First-principles data

Formula; System; Method; Remark; Result
an isolated pair of neutral Cr and Bi atoms; lowest electronic state found, relative to the separate atoms; scalar-relativistic PBE0; "not checked against measurements; lacks spin-orbit coupling, which matters here"; "energy relative to the separated atoms at R = 1.8 Å 6.791 eV; energy relative to the separated atoms at R = 2 Å 1.893 eV; energy relative to the separated atoms at R = 2.2 Å -0.275 eV; energy relative to the separated atoms at R = 2.4 Å -1.141 eV"
V_O near the SiO2/Si0.5Ge0.5(001) interface, Si0.5Ge0.5 strained to Si; 2.1 Å into the amorphous SiO2 from interface 2, at a site bonded to 2 Si; HSE06 hybrid DFT; "one site in one model; the defect moves or rebonds away from this site; this method missed its lab check"; effective electron correlation energy, U_eff, of the defect in charge state +1 -0.88 eV
the reaction MoCl4(g) + N2H4(g) → Mo(s) + N2(g) + 4 HCl(g); -; r2SCAN+rVV10//rev-vdW-DF2; this method missed its lab check, putting depositions too far uphill; "reaction energy without zero-point or thermal corrections 0.77 eV; reaction Gibbs energy at 200 °C with all gaseous species at partial pressures of 1 bar -1.47 eV; reaction Gibbs energy at 300 °C with all gaseous species at partial pressures of 1 bar -1.84 eV; reaction Gibbs energy at 400 °C with all gaseous species at partial pressures of 1 bar -2.22 eV"
bare Al(111); "surface Al atom (bonded to 9 Al, and to Cl of the adsorbate; 0.1 Å above the adsorbate-free surface's top heavy atom; one of 2 alike) beside intact adsorbed BCl3, coverage 0.91 per nm²"; r2SCAN+rVV10; -; "length of the shortest aluminum–aluminum bond 2.78 Å; longest Al–Al bond length 2.94 Å; Al(surface)-Cl(adsorbate) bond distance 2.47 Å"
the reaction CCO* → C2* + O* on Ir(111); -; harmonic transition-state theory on RPBE//rev-vdW-DF2; -; "log10 of the rate constant of the forward reaction in s⁻¹ at 200 °C -24.6; log10 of the rate constant of the forward reaction in s⁻¹ at 300 °C -18.2; log10 of the rate constant of the forward reaction in s⁻¹ at 400 °C -13.8; log₁₀(k_−1/s⁻¹), reverse step, per site with θ = 1 for each reacting adsorbate, T = 300 °C -1.7"
reaction 1/2 [NiCl2]2(g) + 1/2 Si3H8(g) → NiSi(s) + 1/2 SiCl4(g) + 2 H2(g); -; RPBE//rev-vdW-DF2; this method missed its lab check, putting depositions too far uphill; "reaction energy without zero-point or thermal corrections -3.04 eV; reaction Gibbs energy at 200 °C with all gaseous species at partial pressures of 1 bar -3.54 eV; reaction Gibbs energy at 300 °C with all gaseous species at partial pressures of 1 bar -3.63 eV; reaction Gibbs energy at 400 °C with all gaseous species at partial pressures of 1 bar -3.72 eV"
gas-phase reaction ScCp2(tBu) → ScCp2 + tBu; -; r2SCAN-D4//PBE0-D3(BJ); not checked against measurements; bond-breaking enthalpy at 298 K 182.9 kJ/mol
gas-phase dissociative electron attachment e⁻ + SiMe2(SiMe3) → SiMe(SiMe3)⁻ + CH3; -; CCSD(T)//ωB97X-D3(BJ); not checked against measurements; reaction threshold energy from thermochemistry at 0 K 1.71 eV
wurtzite GaN; pair made of H in an interstitial position and an As substitutional on N, charge -1, Cs symmetry, local vibrational mode: the highest of 3, mainly a stretch of Ga-H; r2SCAN meta-GGA; -; "Δω_harm (H→D at the defect) -536.1 cm^-1; harmonic isotopic frequency ratio ω_H/ωD (D substituted for the H atom of the defect) 1.401"
MIM structure with a monoclinic ZrO2(010) dielectric, TiN(001) electrodes and 5.5 × 10¹⁴ cm⁻² of excess O; "O atom (bonded to 2 Ti at 1.93 to 2.07 Å and 1 Zr at 2.13 Å; 2.0 Å into the monoclinic ZrO2(010) from the electrode's outer plane) in a stack"; PBEsol ΔSCF on r2SCAN geometries; "atoms' shifts narrowly missed their lab check; one small model of the interface; the oxide's binding energies are probably too high"; O 1s CEBE (zero at EF, scale calibrated to one measured line) 529.87 eV
thermal ALD of CoAl on Al/Co-terminated CoAl(110) from Co(EtCp)2, then Al(N(CH3)2)3, then H2; doses: 10 Pa for 2 s then 100 Pa for 10 s then 100 Pa for 10 s, with 5 s purges; a mean-field microkinetic model on r2SCAN+rVV10//rev-vdW-DF2 (worse than guessing on published processes); "this model missed its lab check; the model has no sink for the precursor's carbon, so any that stays limits growth; the slab's lower magnetic state isn't used; no growth of CoAl, with solid AlN favoured; that may be false, as this functional puts deposition too far uphill; not yet steady"; "net Al GPC at 100 °C 0.00 atoms/nm²; net Co GPC at 100 °C 0.0051 atoms/nm²; net Al GPC at 200 °C 0.00 atoms/nm²; net Co GPC at 200 °C 0.00 atoms/nm²"
Cl⁻ production by DEA to gas-phase TaCl4(O2CH) with TaCl3(O2CH) as the neutral fragment; -; r2SCAN-D4//ωB97X-D3(BJ); not checked against measurements; reaction threshold energy from thermochemistry at 0 K 0.44 eV